First-principles data

Crystal	Space group	Case	Method	Remark	Result
MgAl$_2$O$_4$ spinel	-	Ag$_{\mathrm{Mg}}$	r2SCAN with HSE06 band edges	such peaks were too low in GaN; this method missed its lab check on levels	E$_{em}$ (radiative e⁻ capture, initial charge 0) 3.31 eV
perovskite BaTiO$_3$:Y,Al (2 Y_Ba + 2 Al_Ti per 8 f.u.)	-	one quasi-random cell, stress-free, space group Cm, pseudocubic axes a ≤ b ≤ c, single domain at 0 K and fixed strain	r2SCAN+rVV10 with PBEsol's Born charges and ε∞	this method missed its lab check; the cell is polar, so this may be a frozen ferroelectric's response	smallest principal component of the static permittivity tensor 33.5; middle eigenvalue of the static dielectric tensor 95.4; largest principal component of the total (electronic + ionic) static dielectric tensor 101
adsorbate-free rutile-type SnO$_2$(110)	-	ordered monolayer of the thiol C11H22S (R-SH → RS* + H*, R = undec-10-enyl, H* on a surface anion), 4.66 molecules per nm², 2 per cell	rev-vdW-DF2	sensitive to the slab's thickness	tail gauche bond count 0 per cell; number of adsorbate–surface bonds averaged over the molecules 1 per molecule; average S–Sn bond length (molecule–surface) 2.55 angstrom
initially bare TiN(100), after adding 8.4 O per nm²	-	one impact of a neutral 25 eV Ar atom, incident along the normal, aimed at a point 0.1 Å from the highest Ti atom, on a line that passes 0.10 Å from Ti at the top and 1.90 Å from O 0.2 Å above the top, slab at 0 K, at the moment of the greatest force on the projectile	r2SCAN molecular dynamics	one trajectory, not a mean	force acting on the projectile 54.5 eV/Å; projectile–nearest Ti distance 1.53 angstrom; depth of the incident particle beneath the highest host atom (negative when above) -1.41 angstrom; E$_{kin}$ of the projectile 5.54 eV
gas-phase dissociative electron attachment e⁻ + Cr(CO)4(PMe3) → Cr(CO)3(PMe3)⁻ + CO	-	-	B2GP-PLYP-D3(BJ)//ωB97X-D3(BJ)	not checked against measurements; a ground state's spin is unsure; spin-contaminated	0 K thermochemical threshold energy 1.23 eV
Ge DB backed by three O atoms near the Ge(001)/GeO$_2$ interface	-	3.7 Å into the amorphous GeO2 from interface 2, total charge 0, reaction: Ge-H + HCl → Ge-Cl + H2	HISS	one path at one site in one model; the reactants have a lower arrangement; not checked against measurements	relative energy of the initial configuration (zero: neutral passivated defect alone + gaseous HCl) -0.01 eV
Y-doped rutile TiO$_2$ with 2 Y replacing Ti and 1 O vacancy per 8 formula units	-	lowest arrangement found, (101) film clamped to the lattice of MoO2, space group P1, the ideal rutile cell's axes	DFT-LDA	not checked against measurements; the film keeps a shear from its dopants' order; undoped rutile TiO2 comes out much too soft; includes local shifts around the defects	ionic polarisation (point-charge model, formal valences) 9.5 μC cm⁻²
Al$_3$Sc	Pm$\bar{3}$m	palladium atoms randomly occupying aluminum lattice sites, 2.9 per 100 lattice sites, or 4% of the Al sites	LDA on PBEsol geometries	-	electronic density of states at the Fermi energy, N(E$_F$) 0.33 states/(eV atom)
(0001)-oriented wurtzite Al$_{0.67}$Sc$_{0.33}$N between short-circuited titanium-terminated TiN(111) electrodes	-	8 cation planes thick, ordered alloy with zigzag chains of the rarer cation, rock-salt TiN strained to fit the film, abrupt single-domain model, with Hf in place of all the outermost cations at its top interface, polarized away from the top interface	LDA on r2SCAN+rVV10 geometries	not checked against measurements; the electrode is strained by up to 5.6%	shift in the top-electrode electron injection barrier, referenced to the stoichiometric interface -0.01 eV
amorphous In-Ga oxide (In:Ga = 1:2)	-	O atom (bonded to 2 In and 1 Ga at 1.87 to 2.15 Å), defect-free, quenched sample 8	r2SCAN with semicore states	such values missed their lab check; a learned potential made the glass	¹⁷O QCC (C_Q) 5.01 MHz
amorphous In-Ga-Zn oxide (In:Ga:Zn = 3:1:2)	-	In atom (bonded to 6 O; 3.25 Å from the defect) at interstitial H (charge -1; as H on metal; nearest metals Zn at 1.7 Å, In at 1.9 Å, In at 2.2 Å, In at 2.8 Å and In at 3.2 Å)	HSE06 on r2SCAN geometries	such values missed their lab check, which had only other elements; a learned potential made the glass; usually not the lowest form at this charge	¹¹⁵In nuclear quadrupole coupling constant (C_Q) 209 MHz
an adlayer of atomic F on Al-terminated NiAl(100)	-	1.0 nm² cell	RPBE//rev-vdW-DF2	not checked against measurements	adlayer formation energy per adsorbate at 16.1/nm², with gas-phase F$_2$ as the reference state -4.13 eV
the reaction Hf(NH3)F3* → Hf(NH3)F2* + F* on Hf/N-terminated HfN(100)	-	-	r2SCAN+rVV10//rev-vdW-DF2	the same calculation in rev-vdW-DF2 missed its lab check	activation barrier relative to the adsorbed reactant 0.70 eV
Ge(111) with a full top-site Cl termination (one Cl per top Ge atom) after adsorbing 6.4 Cl per nm²	-	removal of one surface atom as GeCl4(g), 1.25 nm² cell	HSE06//r2SCAN+rVV10	not checked against measurements; a rebuilt layer, which a real surface needn't reach; an upper bound	removal energy at the easiest site found, with any ligands taken from the surface 0.56 eV
Si dangling bond back-bonded to two Si and one O near the HfSiO$_4$/Si(001) interface	-	0.6 Å into the Si from interface 2, the lower (001) face of Si against HfSiO4, total charge +1, reaction: Si-H → bare Si + H in a nearby bond	HISS	one path at one site in one model; the same calculation in HSE06 missed its lab check	TS energy w.r.t. neutral passivated site + h⁺ at E$_{VBM}$(Si) 2.30 eV
hydroxylated (0001) surface of wurtzite ZnO with 5.6 bridging OH groups per nm²	-	O atom (bonded to C; accepting an H bond from O) of intact adsorbed acetylacetone (enol), coverage 0.92 per nm²	HSE06 ΔSCF on r2SCAN+rVV10 geometries	the slab has an unscreened polarization field; the slab's own field lowers the top's lines by roughly 0.2 eV against the substrate's; at best metastable, as a reacted form is lower; a bond of the surface opens	O 1s binding energy (referenced to the vacuum level of the adsorbate-free surface, calibrated to one measured line) 534.56 eV; E$_B$(O 1s) − E$_B$(substrate O 1s) 1.44 eV
hydroxylated monoclinic HfO2(-111), with 2.3 terminal OH, 2.3 bridging OH and 2.3 H2O per nm²	-	Mo atom (bonded to 6 F, and to 2 O of the surface) of intact adsorbed MoF6, coverage 0.76 per nm²	PBEsol ΔSCF on r2SCAN+rVV10 geometries	not checked against measurements; a bond of the surface opens; less sure, as electrons probably drifted into a level that the hole pulls down; less sure for a transition metal in a compound	Mo 3d5/2 CLS relative to Mo coordinated to 6 F in an isolated MoF$_6$ molecule -4.16 eV
excess V atom in non-crystalline Si$_3$N$_4$	-	charge 0, mean over cells	HSE06 on r2SCAN geometries	not checked against measurements; a learned potential made the glass; the guest binds to a flaw of the glass in some cells; a lower path may be missing	activation barrier for moving 10 Å from the ground-state site 3.74 eV
a-In–Ga–Zn–O with cation ratio In:Ga:Zn = 3:2:1	-	O atom (bonded to 4 In; to 3 In without the defect; 2.81 Å from the defect) at an O vacancy holding one H (charge -1; as H on metal; the missing O was bonded to 2 In, 1 Ga and 1 Zn; nearest metals Ga at 1.9 Å, Zn at 2.1 Å, In at 2.2 Å, In at 2.4 Å and In at 3.6 Å)	r²SCAN	such values missed their lab check; a learned potential made the glass; it may ionize in a larger cell; metals trap two of the electrons, and in HSE06 such forms are almost never as stable as charge +1	¹⁷O QCC (C_Q) 3.42 MHz; η$_Q$ 0.67
Si(100)-(2×1), with one H on each dimer atom	-	etch step (*Si)2(*SiH)Si• + Cl2(g) → (*Si)2(*SiH)SiCl + Cl(g) (the dangling bond taking Cl from Cl2), 1.18 nm² cell	RPBE//r2SCAN+rVV10	r2SCAN+rVV10 missed its lab check on barriers; semilocal DFT tends to lower or remove radicals' barriers; without the halogen atom's spin-orbit coupling	ΔE$_{TS}$ vs. isolated reactants 0.24 eV
AlN (space group P63mc) with 1.39% C occupancy of the Al sites (6.7×10²⁰ C atoms per cm³)	-	periodic array of neutral dopants, at the undoped r2SCAN lattice, site symmetry m, no spin-orbit coupling	LAK on r2SCAN geometries	not checked against measurements; another form is close in energy, and other methods may prefer it; other states lie between the host-like edges	calculated doped-minus-undoped band gap difference using the host-like band edges -0.143 eV
perovskite compound GdScO$_3$	-	(111) film at +2% biaxial strain, space group P21/c, pseudocubic axes a ≤ b ≤ c	DFT-LDA	the same calculation in PBEsol on the r2SCAN+rVV10 structure missed its lab check	ε$_∞$,aa 4.94; high-frequency dielectric constant along b 4.94; c-axis electronic dielectric constant 4.68
zinc- and hafnium-codoped wurtzite Al$_{0.75}$Sc$_{0.25}$N, with 4.17% and 4.17% of cation sites occupied, respectively	-	stress-free, one quasi-random Al32Sc12Hf2Zn2N48 cell, lowest unconstrained path found for polarization reversal in 48 formula units	r2SCAN+rVV10	-	cell volume per cation at the saddle point 23.21 Å^3; c/a at the transition state 1.537; calculated bandgap (at the transition state) 3.11 eV
intermediate in the gas-phase ligand-exchange reaction WBr5 + TiCl4 → WBr4Cl + TiBrCl3	-	doublet (S = 1/2), with the breaking bond not yet broken and the forming bond already formed	ωB97M-V//ωB97X-D3(BJ)	not checked against measurements; strong spin-orbit coupling is left out	enthalpy change from the free reactants at 298 K -25.6 kJ/mol
O vacancy with added NH near the interface of SiO2 on the polar faces of GaN	-	0.7 Å into the amorphous SiO2 from interface 1, the Ga face, (0001), of GaN against SiO2	r²SCAN	one site in one model; shallow levels aren't counted	sole stable charge state within the GaN band gap 0.00 e
initially bare 4H-SiC(11-20), after adsorbing 7.5 Cl per nm²	-	reaction 1/2 Cl2(g) → Cl(surface), 1.07 nm² cell	HSE06//r2SCAN+rVV10	r2SCAN+rVV10 missed its lab check on metals	cumulative average reaction energy up to this coverage, starting from zero -2.06 eV; mean reaction energy between 3.7 nm⁻² and this coverage -2.01 eV
ScAl	Pm$\bar{3}$m	vacancy-mediated cobalt diffusion, on Sc's site, paired with a vacancy of Sc	r²SCAN	not checked against measurements; the whole cell distorts, so it may depend on the cell's size; activation energies built on it missed their lab check	E$_m$ (3D) 1.43 eV; maximum saddle-point energy of the dopant-moving jumps, with the lowest dopant–vacancy pair as zero 1.43 eV
monoclinic ZrO$_2$	-	H$_{\mathrm{i}}$–Nb$_{\mathrm{Zr}}$ complex, charge +1, C1 symmetry, atom: the defect's H, with 1 O and 1 Nb as neighbours	r²SCAN	-	largest eigenvalue of the on-site force-constant matrix (all other atoms held fixed) 42.3 eV/Å²; on-site force constant along the intermediate principal axis (all other atoms fixed) 3.16 eV/Å²; lowest eigenvalue of the single-atom Hessian (all other atoms frozen) 2.09 eV/Å²; harmonic zero-point energy difference (H minus D) 89 meV
ordered Mg$_{0.5}$Zn$_{0.5}$Se	P$\bar{4}$m2	Nb$_{\mathrm{Zn}}$, an ordered alloy	r2SCAN+rVV10	the spin is unsure	Nb local moment for q = 0 (PAW sphere) 1.97 μ_B
bulk InSb (F-43m) in which 6.25% of the indium sites are occupied by magnesium (impurity density 9.0×10²⁰ cm⁻³)	-	periodic array of neutral dopants, at the undoped r2SCAN+rVV10 lattice, no spin-orbit coupling	r²SCAN	not checked against measurements	zone-folding-corrected Fermi velocity ratio v$_F$(doped)/v$_F$(undoped band) 0.95; spectral weight of the unfolded band at the Fermi surface 96 %; Mg contribution to the band at the Fermi level 0.5 %; wavefunction weight of the undoped band on the replaced atom at k$_F$ 1.4 %
substrate-free ZrO$_2$ film with a thickness of 6 cation layers, cut parallel to the (100) plane of the polar Pca21 crystal	-	polar axis c, 1×2 cell, bare, doped with 1 Ce for Zr per 51 Å² cell, dopants in the second cation layer	LDA on r2SCAN+rVV10 geometries	not checked against measurements	dopant solution energy per Ce atom, fluorite CeO$_2$ consumed and monoclinic ZrO$_2$ released 0.429 eV per Ce; doping-induced shift of the dopant-side vacuum level relative to the far-side vacuum level -0.05 eV
a-GaZnO (Ga:Zn = 1:1)	-	O atom (neighbours Ga at 1.86 Å (which has 5 O), Zn at 1.93 Å (4 O), Zn at 1.95 Å (5 O); 3.22 Å from the defect) at an O vacancy (charge +2; the missing O was bonded to 1 Ga and 3 Zn; nearest metals Ga at 2.5 Å, Zn at 2.6 Å, Zn at 2.7 Å, Zn at 2.8 Å and Ga at 3.6 Å)	r2SCAN with half a core hole	such values missed their lab check; a learned potential made the glass; includes a lasting rearrangement of the glass	defect-induced shift of the same atom's O K-edge onset -0.71 eV; defect-induced shift of the same atom's O K-edge absorption centroid -0.11 eV